Calculated properties

| Crystal | Symmetry | System | Method | Remark | Result |
|---|---|---|---|---|---|
| Pd2Si | P-62m | antisite disorder, long-range order parameter 0.90, where 1 is ordered and 0 random, atoms at rest, averaged over directions | LDA + Kubo-Greenwood on PBEsol geometries | not checked against measurements; part may come from the host's own distortion; a cell changed shape, which a film might not allow | residual resistivity ρ0 93.4 μΩ cm |
| iridium monosilicide (IrSi) | Pnma | Ir randomly substituted for Si, concentration 12% on the silicon sublattice, 6.0 per 100 sites overall, frozen ions, orientationally averaged | r2SCAN + Kubo-Greenwood on PBEsol geometries | not checked against measurements; part may come from the host's own distortion; a cell changed shape, which a film might not allow | residual resistivity ρ0 227 μΩ cm; concentration-normalised residual resistivity of the defects 38 μΩ cm per % of sites |
| TaC | Fm-3m | randomly placed Ta vacancies, 12.0 per 100 lattice sites, or 24% of the Ta sites, atoms at rest, averaged over directions | PBEsol + Kubo-Greenwood | not checked against measurements; some light atoms bonded to each other | residual resistivity ρ0 182 μΩ cm; concentration-normalised residual resistivity of the defects 15 μΩ cm per % of sites |
| NiAl | Pm-3m | randomly placed Al atoms on Ni sites, 11.8 per 100 lattice sites, or 24% of the Ni sites, atoms at rest, averaged over directions | LDA + Kubo-Greenwood on PBEsol geometries | not checked against measurements; a cell changed shape, which a film might not allow | residual resistivity ρ0 41.5 μΩ cm; concentration-normalised residual resistivity of the defects 3.5 μΩ cm per % of sites |
| cobalt metal (Co) | P63/mmc | randomly distributed H interstitials, concentration of 6.2 per 100 lattice sites, magnetic moments initialized parallel, no lattice vibrations, isotropic average, spin-up and spin-down channels conducting in parallel | PBEsol + Kubo-Greenwood | not checked against measurements; the extrapolation to zero broadening is over 20% unsure; may be somewhat high, as the method gives the perfect crystal a resistivity too; spin mixing could raise it; functionals differ widely on it | residual resistivity ρ0 5.6 μΩ cm; concentration-normalised residual resistivity of the defects 0.90 μΩ cm per % of sites |
| scandium trialuminide (Al3Sc) | Pm-3m | randomly distributed C interstitials, N_defects/N_sites = 12.0/100, static ions, directional average | PBEsol + Kubo-Greenwood | not checked against measurements | residual resistivity ρ0 104 μΩ cm; concentration-normalised residual resistivity of the defects 8.7 μΩ cm per % of sites |
| ScAl | Pm-3m | randomly placed Al vacancies, 6.1 per 100 lattice sites, or 12% of the Al sites, atoms at rest, averaged over directions | r2SCAN + Kubo-Greenwood on PBEsol geometries | not checked against measurements | residual resistivity ρ0 114 μΩ cm; concentration-normalised residual resistivity of the defects 19 μΩ cm per % of sites |
| tantalum heminitride (Ta2N) | P-3m1 | Si randomly substituted for Ta, concentration 9% on the tantalum sublattice, 6.1 per 100 sites overall, frozen ions, orientationally averaged | PBEsol + Kubo-Greenwood | not checked against measurements; many defects may have changed form on relaxing; a cell changed shape, which a film might not allow | residual resistivity ρ0 64.8 μΩ cm; concentration-normalised residual resistivity of the defects 11 μΩ cm per % of sites |
| titanium(III) nitride (TiN) | Fm-3m | N lattice sites left vacant at random, concentration 24% on the nitrogen sublattice, 12.0 per 100 sites overall, frozen ions, orientationally averaged | LDA + Kubo-Greenwood on PBEsol geometries | not checked against measurements | residual resistivity ρ0 140 μΩ cm; concentration-normalised residual resistivity of the defects 12 μΩ cm per % of sites |
| IrAl | Pm-3m | randomly placed interstitial O atoms, 2.8 per 100 lattice sites, atoms at rest, averaged over directions | r2SCAN + Kubo-Greenwood on PBEsol geometries | not checked against measurements; over 15% unsure, as the sampled cells differ; spin-orbit coupling, which is left out, would probably raise it | residual resistivity ρ0 99.0 μΩ cm; concentration-normalised residual resistivity of the defects 35 μΩ cm per % of sites |
| titanium (Ti) | P63/mmc | randomly distributed H interstitials, N_defects/N_sites = 6.2/100, static ions, directional average | LDA + Kubo-Greenwood on PBEsol geometries | not checked against measurements; the extrapolation to zero broadening is over 20% unsure; may be somewhat high, as the method gives the perfect crystal a resistivity too | residual resistivity ρ0 32.4 μΩ cm; concentration-normalised residual resistivity of the defects 5.2 μΩ cm per % of sites |
| hafnium disilicide (HfSi2) | Cmcm | Si randomly substituted for Hf, concentration 18% on the hafnium sublattice, 5.9 per 100 sites overall, frozen ions, orientationally averaged | PBEsol + Kubo-Greenwood | not checked against measurements; many defects may have changed form on relaxing | residual resistivity ρ0 138 μΩ cm; concentration-normalised residual resistivity of the defects 23 μΩ cm per % of sites |
| amorphous phase of Mo80N20 | - | melt-quenched, frozen ions | r2SCAN + Kubo-Greenwood on PBEsol geometries | this method missed its lab check on glasses; a learned potential made the glass | residual resistivity ρ0 126 μΩ cm |
| molybdenum (Mo) | Im-3m | randomly distributed H interstitials, N_defects/N_sites = 6.0/100, static ions, directional average | PBEsol + Kubo-Greenwood | not checked against measurements | residual resistivity ρ0 4.7 μΩ cm; concentration-normalised residual resistivity of the defects 0.78 μΩ cm per % of sites |
| tantalum(III) nitride (TaN) | P-6m2 | Al randomly substituted for Ta, concentration 12% on the tantalum sublattice, 5.9 per 100 sites overall, frozen ions, orientationally averaged | PBEsol + Kubo-Greenwood | not checked against measurements; unreliable and perhaps mostly an artifact, as the method gives even the perfect crystal a sizable resistivity; the host has few or slow carriers, so it may be off severalfold | residual resistivity ρ0 408 μΩ cm; concentration-normalised residual resistivity of the defects 69 μΩ cm per % of sites |
| nickel monosilicide (NiSi) | Pnma | Si randomly substituted for Ni, concentration 6% on the nickel sublattice, 3.1 per 100 sites overall, frozen ions, orientationally averaged | r2SCAN + Kubo-Greenwood on PBEsol geometries | not checked against measurements; a cell changed shape, which a film might not allow | residual resistivity ρ0 44.6 μΩ cm; concentration-normalised residual resistivity of the defects 14 μΩ cm per % of sites |
| Rh | Fm-3m | randomly placed Si atoms on Rh sites, 5.8 per 100 lattice sites, atoms at rest, averaged over directions | PBEsol + Kubo-Greenwood | not checked against measurements | residual resistivity ρ0 21.2 μΩ cm; concentration-normalised residual resistivity of the defects 3.7 μΩ cm per % of sites |
| elemental ruthenium (Ru) | P63/mmc | P randomly substituted for Ru, N_defects/N_sites = 6.2/100, static ions, directional average | PBEsol + Kubo-Greenwood | not checked against measurements | residual resistivity ρ0 52.3 μΩ cm; concentration-normalised residual resistivity of the defects 8.4 μΩ cm per % of sites |
| WSi2 | I4/mmm | randomly placed interstitial C atoms, 12.2 per 100 lattice sites, atoms at rest, averaged over directions | PBEsol + Kubo-Greenwood | not checked against measurements; the true value may be far higher, owing to localization; the host has few or slow carriers, so it may be off severalfold; the interstitials may not be on their most stable site; another site could change it twofold or more; a cell changed shape, which a film might not allow | residual resistivity ρ0 398 μΩ cm; concentration-normalised residual resistivity of the defects 33 μΩ cm per % of sites |
| ruthenium monoaluminide (RuAl) | Pm-3m | Cl randomly substituted for Ru, concentration 6% on the ruthenium sublattice, 2.8 per 100 sites overall, frozen ions, orientationally averaged | r2SCAN + Kubo-Greenwood on PBEsol geometries | not checked against measurements | residual resistivity ρ0 44.3 μΩ cm; concentration-normalised residual resistivity of the defects 16 μΩ cm per % of sites |
| hafnium(III) nitride (HfN) | Fm-3m | O randomly substituted for N, concentration 6% on the nitrogen sublattice, 2.9 per 100 sites overall, frozen ions, orientationally averaged | PBEsol + Kubo-Greenwood | not checked against measurements | residual resistivity ρ0 8.5 μΩ cm; concentration-normalised residual resistivity of the defects 2.9 μΩ cm per % of sites |
| moly disilicide (MoSi2) | I4/mmm | Mo lattice sites left vacant at random, concentration 17% on the molybdenum sublattice, 5.8 per 100 sites overall, frozen ions, orientationally averaged | LDA + Kubo-Greenwood on PBEsol geometries | not checked against measurements; the cells have too few levels near the Fermi level for a sure extrapolation; the true value may be far higher, owing to localization; it may even be an insulator; the host has few or slow carriers, so it may be off severalfold | residual resistivity ρ0 1240 μΩ cm; concentration-normalised residual resistivity of the defects 210 μΩ cm per % of sites |
| rhodium aluminide (RhAl) | Pm-3m | Rh randomly substituted for Al, concentration 12% on the aluminum sublattice, 6.1 per 100 sites overall, frozen ions, orientationally averaged | LDA + Kubo-Greenwood on PBEsol geometries | not checked against measurements | residual resistivity ρ0 172 μΩ cm; concentration-normalised residual resistivity of the defects 28 μΩ cm per % of sites |
| titanium disilicide (TiSi2) | Fddd | randomly distributed H interstitials, N_defects/N_sites = 11.9/100, static ions, directional average | LDA + Kubo-Greenwood on PBEsol geometries | not checked against measurements; the extrapolation to zero broadening is over 20% unsure | residual resistivity ρ0 17.3 μΩ cm; concentration-normalised residual resistivity of the defects 1.5 μΩ cm per % of sites |